A Zn atom (bonded to 4 O; to 5 O without the defect; 2.79 Å from the defect) at interstitial H (charge -1; as H on metal; nearest metals In at 1.8 Å, Ga at 2.3 Å, Ga at 2.7 Å, Zn at 2.8 Å and Zn at 3.0 Å) in amorphous In-Ga-Zn oxide (In:Ga:Zn = 4:2:3) was studied in LAK on r2SCAN geometries (remark: such values missed their lab check; a learned potential made the glass; usually not the lowest form at this charge), where its ⁶⁷Zn NQCC (C_Q) equals 37.0 MHz.
A Zn atom (bonded to 5 O; 2.62 Å from the defect) at an O vacancy holding one H (charge +1; as H on metal; the missing O was bonded to 2 In and 1 Ga; nearest metals In at 2.1 Å, In at 2.4 Å, Zn at 2.6 Å, Ga at 2.7 Å and Zn at 3.1 Å) in amorphous phase of In-Ga-Zn-O with 2:1:1 cation stoichiometry was studied in DFT-r2SCAN (remark: such values missed their lab check; a learned potential made the glass), where its ⁶⁷Zn NQCC (C_Q) equals 2.1 MHz and its electric field gradient asymmetry parameter equals 0.84.